First-principles data

## GaAs (space group F-43m) doped with Sn to 1.4×10²¹ cm⁻³ (6.25% substitution of As), neutral dopants in a periodic supercell, undoped r2SCAN lattice parameters, without SOC
DFT-r2SCAN results
remark: not checked against measurements
unfolded spectral weight at the Fermi wave vector kF: 60 %
projection of the band onto Sn atoms at the Fermi surface: 18 %
wavefunction weight of the undoped band on the replaced atom at kF: 4.5 %

## Cl-substituted CdTe (F-43m, 6.25% Cl occupancy on the Te site, 9.0×10²⁰ cm⁻³), neutral dopants in a periodic supercell, lattice constants fixed at the undoped r2SCAN+rVV10 values, without SOC
HSE06 on r2SCAN geometries results
remark: not checked against measurements
unfolded spectral weight at the Fermi wave vector kF: 62 %
projection of the band onto Cl atoms at the Fermi surface: 4.6 %
wavefunction weight of the undoped band on the replaced atom at kF: 2.9 %